Compound	Symmetry	Functional	Reflectance (450 nm) [%]	Reflectance (550 nm) [%]	Reflectance (633 nm) [%]	Reflectance (650 nm) [%]
Ni$_{3}$Co	P6$_{3}$/mmc, no. 194	r²SCAN	68	72	71	71
ZnTi$_{6}$Sb$_{2}$	P$\bar{6}$2m, no. 189	r²SCAN	50	48	55	56
Ir$_{2}$NbMg	P4/mmm, no. 123	r²SCAN	53	55	59	60
CuNbHf$_{2}$	P4/mmm, no. 123	r²SCAN	49	54	56	57
In$_{3}$RhMg$_{4}$	P4/mmm, no. 123	r²SCAN	75	70	79	80
SnInCa$_{2}$	Fm$\bar{3}$m, no. 225	r²SCAN	44	60	66	67
SnGa$_{2}$	I4/mmm, no. 139	r²SCAN	91	90	91	90
IrCu$_{2}$Cs$_{2}$O$_{6}$	R$\bar{3}$m, no. 166	r2SCAN+U	20	33	32	34